Simulation summary

According to r2SCAN+rVV10, the etch step (*Ge)(*GeH)GeCl2 + Cl2(g) → (*GeH)GeCl3 + *GeCl (Cl2 breaking the Ge-Ge back bond; once the site has reacted with 1 HCl) on H-terminated Ge(110) with one H per top-layer Ge atom (1.36 nm² cell) has a length of the new Ge-Cl bond in the product (shorter of two) of 2.15 Å and a length of the new Ge-Cl bond in the product (longer of two) of 2.20 Å.